Calculated properties

Calculations on trigonal Hf1 Mg1 N2 (space group P3m1) (ε_biax = -1% in the (11-20) plane) with DFT-HSE06 yield a calculated E_g^dir of 4.444 eV, a ΔE vs. the undeformed cell of 3.084 meV atom⁻¹ and a mean biaxial stress (tension positive) of -4.047 GPa.
Calculations on hexagonal F3 H1 Si1 (space group P63) (external pressure of 2 GPa) with HSE06+D3 yield a calculated E_g^dir of 10.63 eV.
With CAM-B3LYP, we obtain for tetragonal Ag2 Al1 Ga1 S4 (space group I-42m) a calculated E_g^dir of 5.012 eV.
With DFT-HSE06, we obtain for NaLi2AcBi2 (space group P-3m1) a calculated E_g^dir of 1.377 eV and a directional harmonic mean hole mass ⟨1/m_h*⟩⁻¹ of 0.177 m_e.